Computed values

A sheet of InSe2 (C2/m) (3 layers) was studied in HSE06+D3, where its average nearest-neighbor distance equals 2.542 Å, its vertical distance between the top and bottom atoms equals 30.17 Å and its mean spacing of neighbouring layers equals 11.08 Å.
A (001) film of Fe2AgS3 (about 11 Å thick, with Te for the outermost S) was studied in GGA-PBEsol (remark: doubtful), where its average nearest-neighbor distance equals 2.207 Å, its vertical distance between the top and bottom atoms equals 10.18 Å and its nearest-neighbor distance between a substituted site and the rest of the film equals 2.497 Å.
A slab model of the (010) surface of Mg2BN2Br (about 10 Å thick, with Al for the outermost B) was studied in GGA-PBEsol, where its average nearest-neighbor distance equals 1.831 Å, its vertical distance between the top and bottom atoms equals 8.646 Å and its nearest-neighbor distance between a substituted site and the rest of the film equals 1.716 Å.
Within r2SCAN meta-GGA, the (110) surface of Ta3V (Fm-3m) (9.1 Å film) is found to have an average nearest-neighbor distance of 2.688 Å, a separation of the film's two opposite outermost atomic planes of 6.792 Å and a minimum interatomic distance of 2.642 Å.
The (001) face of ZrCuSi (Pnma) (7.2 Å film) was studied in r2SCAN meta-GGA, where its average nearest-neighbor distance equals 2.516 Å, its separation of the film's two opposite outermost atomic planes equals 6.189 Å and its minimum interatomic distance equals 2.393 Å.
Within HSE06 hybrid DFT, the (100) face of Sr2TiO3F2 (P4/nmm) (7.5 Å film) is found to have an average nearest-neighbor distance of 2.113 Å, a separation of the film's two opposite outermost atomic planes of 8.668 Å and a minimum interatomic distance of 1.698 Å.
The (110) face of Mg4ZnSn3 (P4/mmm) (4.5 Å film) was studied in r2SCAN meta-GGA, where its average nearest-neighbor distance equals 2.932 Å, its separation of the film's two opposite outermost atomic planes equals 2.637 Å and its minimum interatomic distance equals 2.691 Å.
Within GGA-PBEsol, the (0001) face of Co3Si2 (P-3m1) (9.3 Å film) is found to have an average nearest-neighbor distance of 2.252 Å, a separation of the film's two opposite outermost atomic planes of 7.512 Å and a minimum interatomic distance of 2.221 Å.
The (001) face of Hf5TaRu6 (Immm) (13.6 Å film) was studied in r2SCAN meta-GGA, where its average nearest-neighbor distance equals 2.700 Å, its separation of the film's two opposite outermost atomic planes equals 11.52 Å and its minimum interatomic distance equals 2.546 Å.
The (010) face of InGa4PAs4 (Imm2) (4.0 Å film) was studied in r2SCAN meta-GGA, where its average nearest-neighbor distance equals 2.386 Å, its separation of the film's two opposite outermost atomic planes equals 4.991 Å and its minimum interatomic distance equals 2.271 Å.
The (11-20) face of YAlCO (R-3m) (6.9 Å film) was studied in HSE06 hybrid DFT, where its average nearest-neighbor distance equals 1.962 Å, its separation of the film's two opposite outermost atomic planes equals 5.202 Å and its minimum interatomic distance equals 1.743 Å.
The (110) face of GeSiC (I41md) (5.9 Å film) was studied in r2SCAN meta-GGA, where its average nearest-neighbor distance equals 1.876 Å, its separation of the film's two opposite outermost atomic planes equals 5.006 Å and its minimum interatomic distance equals 1.760 Å.